First-principles data

Co2(CO)6(HC≡CtBu) adsorbed on the clean Ir(111) surface (coverage 0.63 per nm², intact) was studied in r2SCAN+rVV10 (remark: partly dissociated, with a bond stretched by over 18%; at best metastable, as a reacted form is lower in r2SCAN+rVV10), where its min. d(Co–Ir), adsorbate Co to surface Ir equals 2.56 Å, its largest Co-Co bond length change upon adsorption equals 2.214 Å, its largest change in Co–C bond distance upon adsorption equals 1.299 Å and its largest C-C bond length change upon adsorption equals 0.135 Å.